DFT results

PbCrF$_{5}$ in C2/c, no. 15 by r²SCAN+U shifted to the HSE06 gap -> long-wavelength limit of the optical refractive index n$_{∞}$ 1.63, optical permittivity ε$_{opt}$ 2.67, n(589 nm) 1.65, optical birefringence (λ → ∞) 0.048, 589 nm birefringence 0.051, V-number 46